Simulation summary

1. Ti3Pd3Ge2Si in P-62m, (10-10) facet, 22.6 Å film: AM05 vacuum work function 3.36 eV
2. Ta8Ru in I4/mmm, (110) facet, 20.7 Å film: BEEF-vdW vacuum work function 4.99 eV